First-principles data

Formula, Space group, Case, Method, Calculated maximum bandgap in the neighbourhood of the Fermi energy [eV], Calculated energy gap between occupied and unoccupied states [eV]
YOCl, R-3m, "Br substituting for Cl, 1 in 8", HSE06+D3(BJ), 5.656, 5.656